* orthorhombic BiAlAg6 (#25), in the unit cell of Ag6InBi: PBEsol electronic DOS in a window of about ±0.2 eV centered on the Fermi energy 0.319 states/eV per atom
* PtNi3 (P2/m), at 8 GPa: PBE longest Ni bond length in the first coordination shell 3.065 Å, (V − V_0)/V_0 -3.667 %
* tetragonal PbAu2Ca2 (#127), uniaxial [110] strain of +2%: LDA computed band gap 0.00 eV
* trigonal CaPb2I6 (#156): LDA volume per atom 38.8 Å³/atom
* O3-NaScO2 (R-3m), +2.4% uniaxial strain along [0001], other dimensions held: PBE average distance from each atom to its closest neighbor 2.239 Å, distance from oxygen to the closest atom in its first coordination shell 2.155 Å, longest O bond length in the first coordination shell 2.155 Å
* orthorhombic In2PCl (#31): HSE06@PBE computed min. direct gap 0.871 eV
* cubic ZrCaO3 (#221): r2SCAN computed band gap 3.91 eV
* BAlPSb (R3m), at 4 GPa: PBEsol volume per atom 16.9 Å³/atom
* VReS4, sheet, on the lattice of MoReS4: PBE electron affinity χ 4.74 eV
* HfZrTi2O8 (C222), +1.5% uniaxial strain along [010]: PBE (remark: doubtful) electron band mass 0.84 m_e
* tetragonal WCdCu2O4 (#107), at p = 8 GPa: PET-MAD-S 1.6 (machine-learned potential) (remark: doubtful) volume per atom 12.3 Å³/atom
* hexagonal MnLi6O4 (#186): r2SCAN (remark: doubtful: it includes the strain energy of another functional's geometry) E_form -1.84 eV per atom